Calculations on a C atom (bonded to 3 H and N; one of 6 alike) of intact adsorbed Al(NMe2)3 on Al2O3(0001) (α phase, clean surface) (coverage 0.73 per nm²) with PBEsol ΔSCF on r2SCAN+rVV10 geometries (remark: its lab check passed, but had no case like this; partly dissociated, with a bond stretched by over 18%) yield a core-level C 1s binding energy (from the vacuum level of the adsorbate-free surface, calibrated to one measured line) of 290.58 eV.